Calculated properties

Ge (germanium) in #194, deformation-type intrinsic stacking fault (I2) on (0001), image separation of 53 Å by r2SCAN (remark: not checked against measurements) → theoretical band gap without the fault 0.097 eV
CdSe (cadmium(II) selenide) in #186, four-layer cubic inclusion on (0001), both boundaries taken together, periodic images 57 Å apart by r2SCAN (remark: not checked against measurements) → theoretical band gap without the fault 1.111 eV
ZnTe (zinc telluride) in #216, 3-layer microtwin on (111), both boundaries taken together, periodic images 53 Å apart by TASK on r2SCAN geometries (remark: not checked against measurements) → theoretical band gap without the fault 2.664 eV
CdS in P63mc, inversion domain boundary of the type IDB* on (11-20), repeated every 30 Å by HSE06 on r2SCAN geometries (remark: not checked against measurements) → theoretical band gap without the fault 2.193 eV